Calculations on Cr2SbTe(11-20) surface [P-6m2] (thickness t = 6.0 Å) with HSEsol yield a maximum local spin moment of 3.799 μB.
With PBE+D3(BJ), we obtain for the (110) surface of NaAgO [F-43m] (8.1 Å film) (remark: doubtful: the gap is so narrow that the bands may be crossed or inverted) a theoretical bandgap energy of 0.11 eV.